| crystal | space group | method | result |
|---|---|---|---|
| La8Sb4AsTe3 | R-3m | r2SCAN+rVV10 | plasma frequency 3.54 eV; v_F,rms 6.59 ×10⁵ m/s; bulk resistivity × electron mean free path 26.4 ×10⁻¹⁶ Ω m²; ħω_p,min 3.52 eV; maximum plasma frequency 3.56 eV; figure of merit ρλ along the optimal transport axis 26.3 ×10⁻¹⁶ Ω m² |
| AgNb4S8 | R3m | r2SCAN+rVV10 | volume magnetization μ_0M 0.088 T; spin polarisation at the Fermi level -39 % |
| Sr2ZnSn3 | Cm, #8 | r2SCAN meta-GGA | imaginary part of the interband dielectric function at 3 eV 15; imaginary part of the interband dielectric function at 5 eV 5.9 |
| Ca2Mg3Pt2Ga | Cm, #8 | r2SCAN meta-GGA | C46 4.7 GPa |
| BaMo(BO3)2 | P-1, #2 | r2SCAN+U | compression modulus 103 GPa |
| CsTl2U3Se8 | Cm, #8 | r2SCAN+rVV10 | cell volume per atom 35.8 Å3/atom |
| stillwellite-type PbBPO5 | - | r2SCAN meta-GGA | electron effective mass 0.85 m0 |
| CrSn2Se4 | Pbam, #55 | r2SCAN meta-GGA | minimum chromium–selenium bond distance d_min 2.54 angstrom; minimum tin–selenium bond distance d_min 2.71 angstrom |
| Sc11Pd4Al9 | Cmmm, #65 | r2SCAN meta-GGA | L* 80; CIE a* -1; color parameter b* 3; C* 3 |
| SmCoO3 perovskite | - | r2SCAN+U | hole effective mass along a 4.1 m0; hole effective mass along the b axis 4.5 m0; hole effective mass along [001] 8.5 m0 |
| NbRh5Ge | P4/mmm, #123 | r2SCAN meta-GGA | wavelength at the reflectance minimum 630 nm; reflectance at the dip minimum 52 % |
| AgGaGeTe4 | I-4 | r2SCAN+rVV10 | average QTAIM atomic volume of Ag 24.7 Å3; average QTAIM atomic volume of Ga 18.4 Å3; average QTAIM atomic volume of Ge 20.8 Å3; average QTAIM atomic volume of Te 37.9 Å3 |
| MnSn5Se6 | C2/m, #12 | r2SCAN+rVV10 shifted to the HSE06 gap | principal refractive index at 589 nm (axis inclined 32° to c) 5.39; refractive index at 589 nm in a direction 13° from the a axis 5.67; refractive index along the b axis at 589 nm 5.57 |
| CaCl3F12 | R3c, #161 | r2SCAN meta-GGA | volume magnetization μ_0M 0.042 T; spin polarisation at the Fermi level -100 % |
| Th3Ni4Si4 | Immm, #71 | r2SCAN meta-GGA | occupation n_6d per Th atom 2.9; thorium 6d band centre (filled states only, Fermi level at zero) -2.63 eV; occupation n_5f per Th atom 0.5; thorium 5f band centre (filled states only, Fermi level at zero) -1.83 eV; occupation n_3d per Ni atom 8.8; nickel 3d band centre (filled states only, Fermi level at zero) -2.16 eV |
| NaGaP2Se6 | P-31c, #163 | r2SCAN+rVV10 | cell volume per atom 24.4 Å3/atom |
| Ba4InO | Cmcm | r2SCAN+rVV10 | V_zz at the In nucleus 6.81 ×10²¹ V/m²; asymmetry parameter of the electric field gradient at In 0.17; size of the In NMR quadrupolar coupling C_Q 127 MHz; highest zero-field quadrupole resonance frequency of the In nuclei 21.1 MHz; V_zz at the O nucleus 0.82 ×10²¹ V/m²; asymmetry parameter of the electric field gradient at O 0.35 |
| ZrPdAl | Pnma, #62 | r2SCAN meta-GGA | minimum palladium–aluminum bond distance d_min 2.50 angstrom; minimum zirconium–aluminum bond distance d_min 2.90 angstrom |
| CrFe2 | P-3m1 | r2SCAN meta-GGA | occupation n_3d per Cr atom 5.2; chromium 3d band centre (filled states only, Fermi level at zero) -2.37 eV; occupation n_3d per Fe atom 6.7; iron 3d band centre (filled states only, Fermi level at zero) -2.82 eV |
| K3EuSi2O7 | P6_3/mmc, #194 | r2SCAN meta-GGA | average QTAIM atomic volume of K 19.6 Å3; average QTAIM atomic volume of Eu 14.8 Å3; average QTAIM atomic volume of Si 2.8 Å3; average QTAIM atomic volume of O 17.4 Å3 |
| BaAgIn2 | Cmcm, #63 | r2SCAN meta-GGA | R(450 nm) 54 %; R(550 nm) 54 %; R(633 nm) 51 %; R(650 nm) 51 % |
| CaRhSb | Pnma, #62 | r2SCAN meta-GGA | E_form -0.90 eV per atom |
| Ba2Cu2FeF11 | P32 | r2SCAN+U | cell volume per atom 14.0 Å3/atom |
| La2MoO5 | I4/m, #87 | r2SCAN+U | highest spin moment in any atom-centred sphere 0.38 Bohr magnetons |